I_Te in Hf3Te2 [I4/mmm, no. 139] (1 out of 10) was studied in HSEsol, where its electronic DOS in a window of about ±0.4 eV centered on the Fermi energy equals 0.390 states/eV per atom.